DFT results

Crystal	System	Theory	Remark	Quadrupole coupling C_Q of ²H [MHz]	Field-gradient asymmetry η
a-InGaZnO4 cooled at a rate of 270 × 10¹² K/s	H atom (neighbours Zn at 1.62 Å (which has 3 O), In at 1.77 Å (5 O); nearest O at 2.37 and 2.52 Å) at interstitial H (charge -1; as H on metal; nearest metals Zn at 1.6 Å, In at 1.8 Å, Ga at 2.5 Å, Zn at 3.0 Å and In at 3.2 Å)	HSE06 on r2SCAN geometries	such values missed their lab check, which had only other elements; a learned potential made the glass; usually not the lowest form at this charge	0.096	0.17